DFT results

formula; space group; theory; result
Ra₃SnSi₃Se; Pnma; HSE; calculated band gap 1.4 eV
La2ZrO5; Pnma; HSE; "calculated E_g (direct) 5.26 eV; ρ 5.99 g/cm^3; energy above the convex hull of competing phases 21 meV per atom"